Computed values

the reaction Ru(cymene)(chd)* → Ru(cyclo[C(CH(CH3)2)CHCHC(CH2)CHCH])(chd)* + H* on Ru(0001) (chd: 1,3-cyclohexadiene, cymene: p-cymene) was studied in RPBE//rev-vdW-DF2 (remark: the reactant is unbound in this method, so this means little), where its activation barrier from the adsorbed reactant equals 0.42 eV.